formula	system	theory	remark	result
Ge(100)-2×1 covered by SH and H (one each per dimer), same-side SH arrangement along the dimer row	reaction S-H* + Ti(NMe2)4 → S-Ti(NMe2)3* + HNMe2 (first ligand exchange), 1.28 nm² simulation cell	r2SCAN+rVV10	-	length of the new Ti-S bond in the product 2.40 Å
Zn₂SnO₄ (P₄₁₂₂) with 6.25% In substitution for Zn (1.5×10²¹ cm⁻³)	uncharged dopants in a regular array, each next to 6 oxygen atoms, r2SCAN lattice as before doping, point symmetry 2 at the dopant, SOC ignored	HSE06 on r2SCAN geometries	not checked against measurements	calculated band gap of the undoped host 3.226 eV